Calculations on the reaction Hf(NMe2)4 → C8H23HfN4* + H* (by C-H scission; Hf(NMe2)4 = tetrakis(dimethylamido)hafnium) at a full inhibitor layer of (diethylamino)trimethylsilane (bound by SiMe3(NEt2) → SiC7H18N* + ½ H2; 2.0 per nm²), less one molecule per cell, on clean W(110) (slab cell with a surface area of 1.48 nm²) with r²SCAN+rVV10 (remark: an unconfirmed saddle) yield a reacting C-H distance at the transition state of 1.47 Å, a reacting H-W distance at the transition state of 1.83 Å and a reacting C-W distance at the transition state of 2.39 Å.
Calculations on a surface Ru atom (bonded to 9 Ru, and to Zn of the adsorbate; level with the adsorbate-free surface's top heavy atom; one of 3 alike) beside reacted ZnMe2 (split into CH3Zn (on Ru) and CH3 (on Ru)) on clean Ru(0001) (surface concentration Γ = 0.99 nm⁻²) with PBEsol ΔSCF on r²SCAN+rVV10 geometries (remark: its lab check passed, but had no case like this; other products may be lower) yield a core-level Ru 3d5/2 binding energy (from the Fermi level, calibrated to one measured line) of 279.65 eV and a core-level Ru 3d5/2 binding-energy shift (relative to the substrate's own line) of -0.35 eV.
Calculations on W on Ga's site with added H near the interface of amorphous SiO2 on amorphous InGaZnO4 (2.7 Å into the amorphous InGaZnO4 from interface 1) with TASK (remark: one site in one model; the glass itself may hold the carrier; the passivant doesn't stay bonded at the defect; includes a wider rearrangement of the stack; an unsure charge correction; its depth differs with its charge; the same calculation in HSE06 missed its lab check) yield a transition level above valence band of amorphous InGaZnO4 (+4/+1) of 2.16 eV.
With binary-encounter-Bethe (BEB) theory on Hartree-Fock orbitals with an ωB97M-V threshold, we obtain for gaseous B2Cl4 (name: diboron tetrachloride) (remark: not checked against measurements) a peak total electron-impact ionization cross section of 14.9 Å² and an electron energy at the peak of the ionization cross section of 72 eV.
Calculations on the reaction Si-H* + BuSH → Si-SBu* + H2 (BuSH = butanethiol) on β-Si3N4(0001) (surface groups per nm²: 6.0 Si-H, 6.0 NH) (1.50 nm² surface unit cell, gas-phase pressure of 10 Pa) with transition-state theory on HSE06-D3(BJ)//r²SCAN+rVV10 (remark: r2SCAN+rVV10 missed its lab check on sticking probabilities) yield a Arrhenius activation energy of the reaction from the adsorbed state (250 °C) of 2.02 eV, a log10 of the rate constant of the reaction from the adsorbed state in s⁻¹ (250 °C) of -7.8, a log10 of the reverse rate constant in s⁻¹ (250 °C) of -11.4 and a log10 of the reaction probability per collision (250 °C) of -19.0.
With transition-state theory on r²SCAN+rVV10, we obtain for tetrakis(dimethylamido)hafnium adsorbed on a full inhibitor layer of methanethiol (bound by MeSH → CH3S* + ½ H2; 6.1 per nm²) on clean Cu(111) (slab cell with a surface area of 1.48 nm²) (remark: not checked against measurements; with estimated vibrations) a log10 of the rate constant of molecular desorption in s⁻¹ (150 °C) of 12.5.
Calculations on the reaction CH2NH2* → CHNH2* + H* on Si-terminated HfSi(210) (axes b < c < a) with harmonic transition-state theory on rev-vdW-DF2 (remark: this method missed its lab check on barriers) yield a log10 of the forward rate constant in s⁻¹ (200 °C) of 6.0, a log10 of the forward rate constant in s⁻¹ (300 °C) of 7.2, a log10 of the forward rate constant in s⁻¹ (400 °C) of 8.1 and a log10 of the backward rate constant in s⁻¹ (300 °C, per site at unit coverages) of 4.7.
With r²SCAN+rVV10//rev-vdW-DF2, we obtain for the SiFCH3* fragmentation step giving CH3* + SiF* on a NiSi(111) slab with an Ni/Si mixed termination (remark: not checked against measurements) a reaction energy (each species adsorbed separately) of -0.91 eV.
With CCSD(T)//PBE0-D3(BJ), we obtain for the gas-phase reaction Si(iPr)4 → SiH(iPr)3 + propene (remark: not checked against measurements) a reaction enthalpy at 298 K of 102.2 kJ/mol.
Calculations on an inhibitor layer of ethanol (bound by EtOH + OH* → C2H5O* + H2O) on OH-terminated amorphous TiO2 (4.1 OH nm⁻²) (slab cell with a surface area of 1.46 nm²) with HSE06-D3(BJ)//r²SCAN+rVV10 (remark: r2SCAN+rVV10 missed its lab check on layers' densities and losses; one patch of a glass that a learned potential made; sensitive to the site) yield a reaction energy per added molecule (from 0 to 0.7 per nm²) of -0.46 eV, a reaction energy per added molecule (from 0.7 to 1.4 per nm²) of -0.39 eV, a reaction energy per added molecule (from 1.4 to 2 per nm²) of -0.24 eV, a reaction energy per added molecule (from 2 to 2.7 per nm²) of -0.02 eV, a reaction energy per added molecule (from 2.7 to 3.4 per nm²) of -0.03 eV and a reaction energy per added molecule (from 3.4 to 4.1 per nm²) of 0.11 eV.
With transition-state theory on rev-vdW-DF2//r²SCAN+rVV10, we obtain for MoO2Br2 adsorbed on hydroxylated monoclinic ZrO2(-111), with 4.5 bridging OH per nm² (1.33 nm² cell, gas at 10 Pa) (remark: not checked against measurements; includes a rearrangement of the surface; the adsorbed molecule has a nearly broken bond) a log10 of the equilibrium fractional coverage by the intact molecule, ignoring reactions (250 °C) of 0.0.
With r²SCAN, we obtain for substitutional N on the O site in amorphous In-Ga-O (In:Ga = 3:1) (O site, originally CN = 3 with r(O–In) = 2.06, 2.07, 2.10 Å, EC − EF = 0, w.r.t. ½N2 and ½O2) (remark: a learned potential made the glass; not checked against measurements, and a related check on crystals missed; a single hole may be bound too weakly; one site in one model) a formation energy (charge 0) of 4.65 eV.
Calculations on an isolated system of one neutral sodium atom and one neutral niobium atom (most stable electronic state found, E = 0 for the dissociated atoms) with scalar-relativistic ωB97M-V (remark: not checked against measurements) yield an interaction energy (0.2 Å apart) of 8529.2 eV, an interaction energy (0.25 Å apart) of 5298.3 eV, an interaction energy (0.3 Å apart) of 3450.9 eV, an interaction energy (0.35 Å apart) of 2357.7 eV, an interaction energy (0.4 Å apart) of 1681.9 eV and an interaction energy (0.45 Å apart) of 1239.1 eV.
Calculations on the reaction AlHF2* → AlF2* + H* on Al-terminated Al3Ti(110) with optB88-vdW//rev-vdW-DF2 (remark: the same calculation in rev-vdW-DF2 missed its lab check) yield an activation barrier from the adsorbed reactant of 0.44 eV and an energy of the transition state relative to the gas-phase reactant of -1.43 eV.
Calculations on H2O2 on bare alpha-Al2O3(0001) (intact molecule, surface coverage 0.73 nm^-2) with r²SCAN+rVV10 yield an adsorption energy (negative if bound) of -1.60 eV.
Calculations on the reaction Ga* + 3 F* + 3 H2(g) → Ga vacancy + GaH3(g) + 3 HF(g) at a top Ga atom (originally bonded to 3 F and 2 O) on fluorine-passivated β-Ga2O3(010) with 11.6 fluorine atoms per nm² (A = 1.37 nm² per surface cell) with r²SCAN+rVV10 (remark: this method missed its lab check on which materials etch; the surface is metastable, as it has a lower form) yield an overall reaction energy per atom removed of 6.92 eV.
With r²SCAN, we obtain for an O atom (bonded to 1 Ga and 2 Zn; 2.64 Å from the defect) at an O vacancy (charge +2; the missing O was bonded to 1 In, 1 Ga and 2 Zn; nearest metals Ga at 2.4 Å, In at 2.5 Å, Zn at 2.5 Å, Zn at 2.8 Å and Ga at 3.2 Å) in low-density amorphous structure of InGaZnO4 at 5.53 grams per cubic centimetre (remark: such values missed their lab check; a learned potential made the glass) a quadrupole coupling C_Q of ¹⁷O of 5.23 MHz and a field-gradient asymmetry η of 0.08.
Calculations on a surface Ta atom (bonded to 5 N, and to Cl of the adsorbate; 0.7 Å below the adsorbate-free surface's top heavy atom) beside intact adsorbed SiMe3Cl on distorted cubic TaN(100) without adsorbates (surface concentration Γ = 0.65 nm⁻²) with r²SCAN on r²SCAN+rVV10 geometries (remark: the thin slab distorts; the surface is metastable, as it has a lower form; at best metastable, as a reacted form is lower) yield a Bader charge of Ta (ground state) of 1.84 e and a Bader charge of Ta (with the core hole, counting its charge) of 1.34 e.
With r²SCAN+rVV10 with HSE06 band edges, we obtain for vanadium incorporated on the cadmium sublattice in cubic CdTe (growth conditions chosen to minimise the dopant's formation energy, chemical potentials of -0.25 eV (V) and 0 eV (Cd) referenced to the elements) (remark: not checked against measurements) a formation energy with Fermi level at valence band top (charge +1) of 0.24 eV, a formation energy with Fermi level at valence band top (charge 0) of 1.12 eV, a formation energy with Fermi level at valence band top (charge -1) of 3.28 eV and a formation energy with Fermi level in mid gap of 1.02 eV.
With LAK on r²SCAN geometries, we obtain for an O atom (bonded to 1 Ga and 2 Zn; 3.92 Å from the defect) at an O vacancy (charge +2; the missing O was bonded to 2 Ga and 1 Zn; nearest metals Zn at 2.2 Å, Ga at 2.3 Å, Ga at 2.3 Å, Ga at 3.0 Å and Ga at 3.2 Å) in amorphous mixed oxide of indium, gallium and zinc in the atomic proportions 1:2:1 (remark: such values missed their lab check; a learned potential made the glass) a quadrupole coupling C_Q of ¹⁷O of 4.69 MHz.
With transition-state theory on CCSD(T)//PBE0-D3(BJ) with Lindemann falloff, we obtain for the gas-phase reaction Al(CH3CH(CH3)O)(C2H5)2 → AlH(CH3CH(CH3)O)(C2H5) + C2H4 (remark: the same calculation in ωB97M-V missed its lab check on main-group rates) a log10 of the rate constant in s⁻¹ (300 °C, in 100 Pa of N2) of -1.7.
With TASK on r²SCAN geometries, we obtain for bulk SnO2 (P42/mnm) in which Ta substitutes for 6.25 mol% of the Sn (dopant density 1.7×10²¹ cm⁻³) (periodic dopants in charge state q = 0, undoped lattice parameters from r2SCAN, w/o SOC) (remark: not checked against measurements; dopant states pin the Fermi level, so the carrier count is an estimate) a Fermi level above the conduction band edge (undoped host with as many electrons in rigid bands) of 1.278 eV and a density of states at the Fermi level (undoped host with as many electrons in rigid bands) of 1.9e+21 per eV per cm³.
Calculations on polar orthorhombic (Pca21) ZrO2 with La on 6.25% of the cation sites and compensating vacancies on 1.56% of the O sites ((001) film at +1% biaxial strain, one quasi-random Zr30La2O63 cell, single domain, axis 1 the long one and 3 along the polarization as counted from fluorite) with GGA-PBEsol (remark: not checked against measurements) yield an elastic constant C11 of 286 GPa, an elastic constant C22 of 335 GPa, an elastic constant C33 of 328 GPa, an elastic constant C23 of 111 GPa, an elastic constant C13 of 91 GPa and an elastic constant C12 of 105 GPa.
Calculations on molybdenum incorporated on the lead sublattice (MoPb) in ordered PbZr0.5Ti0.5O3 in R3m (Wyckoff 3a site, 9-fold coordinated by O, mean neighbour distance 2.77 Å) with DD-RSH-CAM yield a distance from the Mo atom to its nearest neighbour, O (charge -1) of 2.10 Å, a displacement of the Mo atom from the lattice site (charge -1) of 1.34 Å, a distance from the Mo atom to its nearest neighbour, O (charge -4) of 2.12 Å and a displacement of the Mo atom from the lattice site (charge -4) of 1.40 Å.
With LAK on r²SCAN geometries, we obtain for an In atom (neighbours O at 2.04, 2.13, 2.15, 2.19 and 2.23 Å; H at 2.19 Å; nearest metal In at 3.06 Å; 2.19 Å from the defect) at interstitial H (charge 0; as H on metal; nearest metals Zn at 1.7 Å, In at 2.2 Å, Zn at 2.4 Å, Zn at 2.6 Å and Zn at 3.2 Å) in amorphous mixed oxide of indium, gallium and zinc in the atomic proportions 1:1:2 (remark: a learned potential made the glass; the structure isn't a minimum in HSE06; this form is never the stable one in HSE06) a net s spin on the atom (in its PAW sphere) of -0.005 electrons, a net p spin on the atom (in its PAW sphere) of -0.001 electrons and a net d spin on the atom (in its PAW sphere) of 0.007 electrons.
With B3LYP-D4/C-PCM, we obtain for the aqueous cleavage of the Si-N bond of Si(NH2)3-NHSiF3 (a cluster model of silicon nitride) by HF2⁻ (3 further explicit waters, etchant at 1 mol/L, associative path) (remark: this method missed its lab check; probably overstates the barrier, as another protonated group would leave first; ωB97M-V's Si-N barriers are far below those from measured etch rates) a Gibbs energy rise at 25 °C (between the two points that set ωB97M-V's barrier) of 67.5 kJ/mol.
With rev-vdW-DF2, we obtain for the Hf-Al compound Hf4Al3 in P6/mmm (remark: not checked against measurements) a harmonic free energy of formation at 200 °C of -0.370 eV/atom, a harmonic free energy of formation at 300 °C of -0.365 eV/atom and a harmonic free energy of formation at 400 °C of -0.361 eV/atom.
Calculations on the reaction Si-CH3 + HF → Si-F + CH4 of one molecule with one Si-CH3 bond in organosilicate glass (SiCOH) with CH3/Si = 1/3 (Si30C10O55H30 model) (one representative 1.84 Å Si–C bond, first shell of attacked Si: 3 O + 1 C, of leaving C: 3 H + 1 Si at 111°, 111° and 111° from the bond, values at the reaction saddle point) with r²SCAN+rVV10 (remark: the glass is a bond-switching model) yield a Bader charge of the attacked Si of 3.21 e, a Bader charge of the leaving C of -0.68 e, a Bader charge of the molecule's F of -0.79 e and a Bader charge of the transferred H of 0.47 e.
With r²SCAN, we obtain for interstitial Co in amorphous HfO2 (in the +1 charge state, mean over the most stable site of each cell) (remark: a learned potential made the glass) a Bader charge of Co of 0.82 e and a net spin moment of 2 μB.
Calculations on the gas-phase ligand exchange WBr5 + BH3 → WHBr4 + BH2Br with CCSD(T)//ωB97X-D3(BJ) (remark: not checked against measurements; strong spin-orbit coupling is left out) yield a reaction enthalpy at 298 K of -10.2 kJ/mol.
Calculations on a C atom (in C3H9HfNO; bonded to 3 H and N) of the adsorbed product of the step (O)2Hf(NEtMe)2* + H2O → (O)2Hf(NEtMe)(OH)* + HNEtMe (earlier: Hf(NEtMe)4 binds at O-H and loses NEtMe as HNEtMe, then the grafted group loses NEtMe as HNEtMe to another O-H) on amorphous SiO2 with 4.1 OH per nm² (coverage 0.69 per nm²) with PBEsol ΔSCF on r²SCAN+rVV10 geometries (remark: not checked against measurements; one small patch, and a learned potential made the glass; the surface is metastable, as it has a lower form; the product may have lower forms) yield a core-level C 1s binding-energy shift (relative to C bonded to 3 H and N in gaseous Hf(NEtMe)4) of 0.18 eV.
Calculations on the intermediate in the aqueous cleavage of the Ga-N bond of Ga(OH)2(H2O)-NHGa(OH)2(H2O) (a cluster model of GaN) by NH2OH (by its O) (3 further explicit waters, etchant at 1 mol/L, a path on which the metal first binds the new group; at this point: with the bond whole and a new group other than water on the metal) with B3LYP-D4/C-PCM yield a Ga-N distance (bond to the leaving group) of 1.984 Å.